Computed values

When Y5Bi3 (space group P63/mcm) is calculated with r2SCAN+rVV10 (remark: the magnetic order is undecided), the magnetization M is 0.2 μB per atom.
When CdPd₅P (space group P4/mmm) is calculated with r²SCAN, the magnetization M is 0.0 μB per atom.